Computed values

NV defect (q = −1) in 3C-SiC with one Sn atom in a back position and strain components of −2%, +2% and +2%
functional: VASP (PBE)
D_ZFS: 1523 MHz
rhombic ZFS parameter: 78.1 MHz